interstitial O near the interface of orthorhombic HfO2(100) on amorphous SiO2, 0.1 Å into the orthorhombic HfO2 from interface 1, bonded to 4 Hf at charge +1, bonded to 3 Hf at charge -2; HISS (remark: one site in one model; a metastable level in HSE06; the defect moves or rebonds away from this site; its depth differs with its charge; the same calculation in HSE06 missed its lab check); ε(0/-1) above the valence band of orthorhombic-phase HfO2 4.12 eV